At the r2SCAN meta-GGA level, TaVSn (space group Imma, orthorhombic) shows a theoretical band gap of 0.00 eV.

At the HSE12s level, YHI₂ (space group P6₃/mmc, hexagonal) shows a theoretical band gap of 3.56 eV.

According to r2SCAN+SOC, Ti₂TaRh₃ (space group P4/mmm, tetragonal) has a theoretical band gap of 0.00 eV.

At the DD-PBE0 level, elpasolite Rb₂NaInF₆ shows a theoretical band gap of 11.19 eV.

According to HSE06 hybrid DFT, HfSi₃C₄ (space group Amm2, orthorhombic) (on the lattice of TiSi3C4) has a theoretical band gap of 1.79 eV.

In the lab, unstrained PbSe (cubic, Fm-3m) shows a band gap of 0.27 eV (300 K). At the evGW@r2SCAN level, rock-salt PbSe (space group Fm3̄m, cubic) (+2.25% shear strain between [110] and [001]) shows a theoretical band gap of 0.68 eV.

At the GGA-PBEsol level, RuRhNiAl₃ (space group P4mm, tetragonal) shows a theoretical band gap of 0.00 eV.

Measurements on unstrained MgTiO3 (R-3) find a band gap of 3.7 eV (298 K). According to SOGGA11-X, MgTiO₃ (space group R3c, rhombohedral) (on the lattice of MgSnO3) has a theoretical band gap of 7.17 eV.

According to HSE12, ordered Hg₀.₂₅Mg₀.₇₅S₀.₂₅Te₀.₇₅ (space group P3m1, trigonal) has a theoretical band gap of 1.64 eV.

According to GFN1-xTB (tight binding), GeSi6C (space group R3m) has a theoretical band gap of 0.00 eV.

At the HSE06 hybrid DFT level, RbCa₂O₆At (space group R3̄, rhombohedral) (on the lattice of RbSr2O6At) shows a theoretical band gap of 2.84 eV.

According to HSE06 hybrid DFT, TiGeO₄ (space group I4₁/a, tetragonal) has a theoretical band gap of 4.31 eV.